Relaxed structures from a DFT study of a free-standing 1.05 nm diameter [010] nanowire of Ni2Si (Pnma); 30 atoms per repeat

They can include metastable forms, forms that only their symmetry keeps from distorting, and reference structures, such as a clean host or a free molecule. Many lattices were held, and may come from another functional.

A wire (20 Ni and 10 Si atoms), relaxed in PBEsol:
30
Lattice="3.6987 0 0 0 21.7 0 0 -10.85 18.7928" pbc="T F F"
Ni 2.774 6.126 4.319
Ni 0.925 4.676 5.053
Si 0.925 6.947 5.218
Ni 2.774 3.124 6.03
Ni 2.774 7.916 6.146
Ni 2.774 5.445 6.615
Si 0.925 4.058 7.135
Si 0.925 8.988 7.257
Ni 0.925 1.87 7.587
Ni 0.925 6.729 7.594
Ni 2.774 3.555 8.41
Ni 2.774 8.402 8.466
Si 2.774 1.34 8.881
Si 2.774 6.193 8.866
Ni 0.925 4.894 9.377
Ni 0.925 9.704 9.435
Ni 0.925 2.404 9.951
Ni 0.925 7.325 10.053
Si 2.774 9.045 10.642
Si 2.774 3.708 10.671
Ni 2.774 5.954 11.098
Ni 2.774 1.439 11.221
Ni 0.925 4.43 11.788
Ni 0.925 8.993 11.878
Si 0.925 2.06 12.329
Si 0.925 6.661 12.479
Ni 2.774 7.869 12.737
Ni 2.774 3.168 13.064
Ni 2.774 5.489 13.536
Si 0.925 4.237 14.055

A wire (20 Ni and 10 Si atoms), relaxed in r2SCAN:
30
Lattice="3.6987 0 0 0 21.7 0 0 -10.85 18.7928" pbc="T F F"
Ni 2.774 6.151 4.32
Ni 0.925 4.699 5.044
Si 0.925 6.965 5.228
Ni 2.774 3.14 5.981
Ni 2.774 7.933 6.148
Ni 2.774 5.447 6.631
Si 0.925 4.015 7.102
Si 0.925 8.994 7.261
Ni 0.925 1.837 7.616
Ni 0.925 6.743 7.6
Ni 2.774 3.519 8.384
Ni 2.774 8.415 8.475
Si 2.774 1.323 8.929
Si 2.774 6.204 8.876
Ni 0.925 4.875 9.339
Ni 0.925 9.729 9.426
Ni 0.925 2.376 9.976
Ni 0.925 7.321 10.063
Si 2.774 3.692 10.647
Si 2.774 9.126 10.636
Ni 2.774 5.93 11.1
Ni 2.774 1.429 11.263
Ni 0.925 4.407 11.759
Ni 0.925 8.991 11.862
Si 0.925 2.063 12.361
Si 0.925 6.636 12.496
Ni 2.774 7.862 12.693
Ni 2.774 3.177 13.078
Ni 2.774 5.499 13.568
Si 0.925 4.253 14.029

A wire (20 Ni and 10 Si atoms, net moment 0.8 μB), relaxed in r2SCAN:
30
Lattice="3.6987 0 0 0 21.7 0 0 -10.85 18.7928" pbc="T F F"
Ni 2.774 6.151 4.32
Ni 0.925 4.699 5.044
Si 0.925 6.966 5.228
Ni 2.774 3.14 5.982
Ni 2.774 7.932 6.148
Ni 2.774 5.446 6.63
Si 0.925 4.015 7.103
Si 0.925 8.993 7.261
Ni 0.925 1.838 7.616
Ni 0.925 6.743 7.6
Ni 2.774 3.519 8.383
Ni 2.774 8.415 8.475
Si 2.774 1.322 8.929
Si 2.774 6.204 8.876
Ni 0.925 4.876 9.339
Ni 0.925 9.731 9.426
Ni 0.925 2.377 9.975
Ni 0.925 7.32 10.063
Si 2.774 3.692 10.648
Si 2.774 9.128 10.636
Ni 2.774 5.93 11.1
Ni 2.774 1.429 11.263
Ni 0.925 4.406 11.76
Ni 0.925 8.992 11.861
Si 0.925 2.062 12.361
Si 0.925 6.636 12.497
Ni 2.774 7.86 12.694
Ni 2.774 3.177 13.078
Ni 2.774 5.499 13.568
Si 0.925 4.254 14.028
